* ZnGeF6 in P-31c: DFT-PBEsol electron effective mass 0.50 electron masses
* orthorhombic Ta$_2$MoO$_8$ in Cmmm: SCAN+rVV10 (remark: doubtful: the gap is so narrow that the bands may be crossed or inverted) calculated band gap 0.06 eV
* monoclinic C$_6$H$_{15}$N$_3$O$_7$ in P2$_1$, at 2 GPa: rVV10 longest distance from O to its first shell of neighbours 1.366 Å, change in volume -7.830 %
* NaYIn2I6 in R3: DFT-HSE06 calculated band gap 3.52 eV
* monoclinic Ga$_3$Te$_2$Se$_2$ in C2/m: DFT-HSE06 density of states within about 0.2 eV of the Fermi level 0.198 states/eV per atom
* trigonal B$_2$Al$_2$NP$_3$ in P3m1, +1% uniaxial strain along [11-20]: DFT-r2SCAN density of states within about 0.2 eV of the Fermi level 0.034 states/eV per atom, energy relative to the unstrained cell 0.970 meV/atom, uniaxial stress, positive in tension 2.434 GPa
* trigonal B$_4$P$_3$As in P3m1: PBEsol+D3(BJ) hole mass (harmonic mean over directions) 0.332 m_e
* orthorhombic BaCaTi$_2$O$_6$ in Pmm2, +2.4% biaxial strain in the (100) plane: PBE0+SOC calculated smallest direct gap 5.151 eV